Crystal & Functional & Remark & Energy per atom to bury the first monolayer under the substrate's top layer [eV] \\
\hline
Co lattice-matched in-plane to an Mo(110) substrate & PBEsol & the same calculation in r2SCAN+rVV10 missed its lab check on wetting; a layer relaxed to another structure in this method & 0.35 \\